DFT results

wurtzite AlN [P63mc], Li on Al's site next to Zn on Al's site, charge 0, spin 3/2, about Cs symmetry, nucleus: N with 2 Al at 1.86 Å, 1 Li at 1.96 Å and 1 Zn at 2.04 Å, 3.46 Å from the atom with the most spin by DD-PBE0 on HSE06 geometries => isotropic hyperfine parameter A_iso of ¹⁴N 5.70 MHz, ¹⁴N anisotropic hyperfine constant b (A∥ = a + 2b) 10.7 MHz, e²Qq/h (¹⁴N) 5.50 MHz, ∫(ρ↑ − ρ↓) dV over the atom's Voronoi cell 0.697 electrons